binary-encounter-Bethe (BEB) theory on G0W0 levels//ωB97X-D3(BJ) run on gaseous MoO2Cl2(NHMe2), name: dichloro(dimethylamine)dioxomolybdenum (remark: not checked against measurements) finished: maximum total EI cross section = 22.6 Å², peak position of the electron-impact ionization cross section = 78 eV
PBE0-D3(BJ) on r2SCAN+rVV10 geometries run on LaAlO3 in the amorphous state, reaction Al-O + NH3 → Al-NH2 + H-O of one molecule with one Al-O bond, at one 1.76 Å bond picked as typical, with the attacked Al bonded to 4 O, and the leaving O to 2 Al and 1 La at angles of 120° and 134° to the bond (remark: barely checked against measurements; a learned potential made the glass; other bonds change too; probably about 0.2 eV too low, to judge by coupled cluster on molecules; the search is unsure in glasses with a metal; the attacked bond doesn't fully break) finished: transition-state energy relative to the gas-phase molecule and pristine glass = 1.83 eV, energy barrier relative to the most stable pre-reaction complex at the bond = 0.18 eV
r2SCAN+rVV10 run on α-cristobalite SiO2(101) slab bearing 4.9 single silanols (≡Si-OH) per square nanometer of surface, band of the Si-O stretch of OH bonded to Si (2 modes per cell) at the reacting site before the step Hf-O-H* + GaMe3 → Hf-O-GaMe2* + CH4 (earlier: HfCl4 binds at O-H and loses Cl as HCl, then H2O replaces the grafted group's Cl with OH, releasing HCl (three times)), 1.6 nm² cell (remark: such values missed their lab check in r2SCAN+rVV10) finished: intensity-weighted band center in the harmonic approximation = 949 cm-1, harmonic wavenumber after deuteration (H → D) = 956 cm-1
r2SCAN run on 2D NbOFCl of NbOI2 type with alternating Cl–F bridge order and metal pairing across Cl, relaxed from a polar start (remark: the same calculation in r2SCAN+rVV10 missed its lab check; another form is lower than the polar one) finished: polar metal displacement dM along the metal–oxygen chain = 0.118 angstrom